First-principles data

| formula | symmetry | case | theory | remark | result |
|---|---|---|---|---|---|
| TiB2 | P6/mmm | dissolved Pt, rich limits set by the pure elements or spontaneous vacancies, ignoring other compounds | optB86b-vdW on r2SCAN geometries | not checked against measurements; may not be converged with the cell's size; this route is in doubt | equilibrium activation energy for diffusion by the interstitial mechanism, relative to its most stable site (Ti-rich limit) 7.88 eV; equilibrium activation energy for diffusion by the interstitial mechanism, relative to its most stable site (B-rich limit) 9.23 eV |
| Hf | P63/mmc | Rh dissolved | RPBE on r2SCAN geometries | the same calculation in r2SCAN missed its lab check | activation energy for interstitial diffusion at equilibrium, referenced to the most stable site 1.80 eV |
| N1 Ta1 | P-6m2 | Li dissolved, rich limits from the elemental reference phases or the onset of spontaneous vacancy formation, neglecting secondary compound phases | RPBE on r2SCAN geometries | not checked against measurements; a structure wasn't relaxed in its final electronic state | equilibrium activation energy for diffusion by the interstitial mechanism, relative to its most stable site (Ta-rich limit) 6.60 eV; equilibrium activation energy for diffusion by the interstitial mechanism, relative to its most stable site (N-rich limit) 8.49 eV |
| N1 Ti1 | Fm-3m | Sn dissolved, rich limits from the elemental reference phases or the onset of spontaneous vacancy formation, neglecting secondary compound phases | RPBE on r2SCAN geometries | not checked against measurements | equilibrium activation energy for diffusion by the interstitial mechanism, relative to its most stable site (Ti-rich limit) 10.28 eV; equilibrium activation energy for diffusion by the interstitial mechanism, relative to its most stable site (N-rich limit) 12.05 eV |
| Ta4N5 | I4/m | dissolved Zn, rich limits set by the pure elements or spontaneous vacancies, ignoring other compounds | PBEsol on r2SCAN geometries | not checked against measurements | equilibrium activation energy for diffusion by the interstitial mechanism, relative to its most stable site (Ta-rich limit) 5.81 eV; equilibrium activation energy for diffusion by the interstitial mechanism, relative to its most stable site (N-rich limit) 7.11 eV |
| Ru1 Si1 | Pm-3m | Mo dissolved, rich limits from the elemental reference phases or the onset of spontaneous vacancy formation, neglecting secondary compound phases | optB86b-vdW on r2SCAN geometries | not checked against measurements; this route is in doubt | equilibrium activation energy for diffusion by the interstitial mechanism, relative to its most stable site (Ru-rich limit) 8.38 eV; equilibrium activation energy for diffusion by the interstitial mechanism, relative to its most stable site (Si-rich limit) 8.98 eV |
| C1 Ta2 | P-3m1 | Au dissolved, rich limits from the elemental reference phases or the onset of spontaneous vacancy formation, neglecting secondary compound phases | r²SCAN | not checked against measurements | equilibrium activation energy for diffusion by the interstitial mechanism, relative to its most stable site (Ta-rich limit) 7.18 eV; equilibrium activation energy for diffusion by the interstitial mechanism, relative to its most stable site (C-rich limit) 8.28 eV |
| TiSi2 | Fddd | dissolved Re, rich limits set by the pure elements or spontaneous vacancies, ignoring other compounds | r²SCAN | not checked against measurements | equilibrium activation energy for diffusion by the interstitial mechanism, relative to its most stable site (Ti-rich limit) 3.33 eV; equilibrium activation energy for diffusion by the interstitial mechanism, relative to its most stable site (Si-rich limit) 4.91 eV |
| N1 Nb2 | P-31m | Ge dissolved, rich limits from the elemental reference phases or the onset of spontaneous vacancy formation, neglecting secondary compound phases | PBEsol on r2SCAN geometries | not checked against measurements; a lower, disordered structure isn't counted; this route is in doubt | equilibrium activation energy for diffusion by the interstitial mechanism, relative to its most stable site (Nb-rich limit) 3.55 eV; equilibrium activation energy for diffusion by the interstitial mechanism, relative to its most stable site (N-rich limit) 4.75 eV |
| N1 W1 | Pm-3m | Nb dissolved, rich limits from the elemental reference phases or the onset of spontaneous vacancy formation, neglecting secondary compound phases | RPBE on r2SCAN geometries | not checked against measurements; this route is in doubt | equilibrium activation energy for diffusion by the interstitial mechanism, relative to its most stable site (W-rich limit) 6.83 eV; equilibrium activation energy for diffusion by the interstitial mechanism, relative to its most stable site (N-rich limit) 7.30 eV |
| Mo3 Si1 | Pm-3n | Ru dissolved, rich limits from the elemental reference phases or the onset of spontaneous vacancy formation, neglecting secondary compound phases | optB86b-vdW on r2SCAN geometries | not checked against measurements | equilibrium activation energy for diffusion by the interstitial mechanism, relative to its most stable site (Mo-rich limit) 6.74 eV; equilibrium activation energy for diffusion by the interstitial mechanism, relative to its most stable site (Si-rich limit) 7.09 eV |
| Ti5Si3 | P63/mcm | dissolved Be, rich limits set by the pure elements or spontaneous vacancies, ignoring other compounds | PBEsol on r2SCAN geometries | not checked against measurements | equilibrium activation energy for diffusion by the interstitial mechanism, relative to its most stable site (Ti-rich limit) 2.18 eV; equilibrium activation energy for diffusion by the interstitial mechanism, relative to its most stable site (Si-rich limit) 1.69 eV |
| Nb | Im-3m | Cr dissolved | r²SCAN | this method missed its lab check | activation energy for interstitial diffusion at equilibrium, referenced to the most stable site 2.80 eV |
| Ni2Si | Pnma | dissolved Zn, rich limits set by the pure elements or spontaneous vacancies, ignoring other compounds | r²SCAN | not checked against measurements | equilibrium activation energy for diffusion by the interstitial mechanism, relative to its most stable site (Ni-rich limit) 5.42 eV; equilibrium activation energy for diffusion by the interstitial mechanism, relative to its most stable site (Si-rich limit) 4.24 eV |